Calculated properties

Compound, Space group, System, Functional, Remark, Result
"dried amorphous SiO2, with strained, exposed Si and 1.4 free OH per nm²", -, "C atom (bonded to H, 2 C and Ru; one of 9 alike) of intact adsorbed (benzene)(1,3-cyclohexadiene)ruthenium, coverage 0.69 per nm²", r²SCAN ΔSCF on r²SCAN+rVV10 geometries, "its lab check passed, but had no case like this; one small patch, and a learned potential made the glass; the surface is metastable, as it has a lower form", "EB(C 1s) (adsorbate-free surface E_vac = 0, calibrated to one experimental line) 292.17 eV"
beta-Ga₂O₃, C2/m, "pair made of a Hf-for-Ga substitution and a missing Ga atom, 4-fold O-coordinated Ga site (mean distance 1.84 Å) and 4-fold O-coordinated Ga site (mean distance 1.84 Å), total magnetic moment 1 μB for q = -1 and 0 μB for q = -2, metastable configuration for q = -1", DD-r²SCAN + one-dimensional multiphonon theory with HSE06 coupling, "it has rearranged away from the named sites; one charge is never the lowest (negative U); the host also self-traps holes; from an extrapolated curve; such values missed their lab check badly, and real capture can be far faster", σp(T = 300 K) for direct multiphonon capture of a hole at a defect of charge -2 1.7e-15 cm²
low-density amorphous InGaZnO₄ (4.75 g/cm³), -, "In atom (neighbours O at 2.06, 2.09, 2.18, 2.20 and 2.23 Å; nearest metal Zn at 2.95 Å; 6.76 Å from the defect) at an O vacancy with one H 3.1 Å away (charge 0; as H on metal; the missing O was bonded to 1 In, 1 Ga and 1 Zn; the metals nearest to the vacant site are In at 1.7 Å, Zn at 2.2 Å, Zn at 3.2 Å, In at 3.4 Å and Ga at 3.4 Å)", DFT-r2SCAN, not checked against measurements; a learned potential made the glass; this method's Ga and In couplings were 30 to 70% too small in two measured radicals; the isotropic part lacks core polarization; this form is never the stable one in HSE06, isotropic hyperfine parameter a for In-115 33.8 MHz; principal value of A(¹¹⁵In) with the smallest magnitude 33.6 MHz; ¹¹⁵In hyperfine coupling tensor principal component (intermediate in magnitude) 33.6 MHz; principal ¹¹⁵In hyperfine coupling constant of greatest magnitude 34.0 MHz
gas-phase dissociative ionization e⁻ + NiF(iPr-amd) → NiF⁺ + iPr-amd + 2 e⁻, -, "iPr-amd: N,N'-diisopropylacetamidinato", r²SCAN-D4//ωB97X-D3(BJ), not checked against measurements, thermochemical onset at 0 K 13.27 eV
single Pt adatom at a densely packed step edge of Rh(100), -, -, transition-state theory on PBEsol, the same calculation in r2SCAN+rVV10 missed its lab check on barriers, step-edge diffusion hop rate per path along the lower side of the step at 25 °C 3.3 s⁻¹; step-edge diffusion hop rate per path along the lower side of the step at 100 °C 850 s⁻¹; step-edge diffusion hop rate per path along the lower side of the step at 250 °C 470000 s⁻¹; step-edge diffusion hop rate per path along the lower side of the step at 400 °C 1.6e+07 s⁻¹
ordered Hf₀.₅Zr₀.₅O₂, Pc, "pair made of a F-for-O substitution and a Ti-for-Hf substitution, ordered phase of the alloy, minimum-energy defect configuration at each q", DFT-r2SCAN, not checked against measurements, "relaxation volume (charge state -1, electron reservoir at the VBM) 1.9 Å3; charge-state -1 relaxation volume, Fermi level pinned to the conduction band edge -0.1 Å3"
clean rutile SnO₂ (110) surface, -, "ordered monolayer of the phosphonic acid C12H11O3P (R-PO(OH)2 → RPO3H* + H*, R = biphenyl-4-yl, H* on a surface anion), molecules packed at 4.66 per nm², 2 to a cell", r²SCAN+rVV10 on rev-vdW-DF2 geometries, "this kind of calculation missed its lab check; sensitive to the slab's thickness; such changes were mostly too negative; not every molecule is bonded to the surface; protons moved, so the layer isn't quite the equation's product", "vacuum level shift ΔE_vac on coating, excluding band bending -2.64 eV"
a-InGaO (In:Ga = 1:5), -, "Ga atom (neighbours O at 1.80, 1.84, 1.84 and 1.85 Å; nearest metal Ga at 2.90 Å; 2.68 Å from the defect) at an O vacancy (charge +2; the missing O was bonded to 3 Ga; nearest metals Ga at 2.1 Å, Ga at 2.3 Å, Ga at 2.7 Å, Ga at 2.7 Å and Ga at 3.8 Å)", DFT-r2SCAN, such values missed their lab check; a learned potential made the glass, gallium-71 quadrupolar coupling C_Q 20.8 MHz; ηQ 0.68